Calculated properties

hybrid DFT (HSE06) predicts that F3In [R-3c] (relaxed from the R32 structure) (remark: doubtful: it includes the strain energy of another functional's geometry) has a relative energy vs. the R-3c polymorph of 0.15 meV atom⁻¹.

DFT (LDA) gives rhombohedral LiNbO3 [R3c] a relative energy vs. the R-3c polymorph of -25.14 meV atom⁻¹.